Simulation summary

At the PBEsol level, NOSb (space group Cc) (+1% biaxial strain in the (001) plane, other dimensions held) shows an elastic strain energy of 0.579 meV/atom and a mean biaxial stress (tension positive) of 0.457 GPa.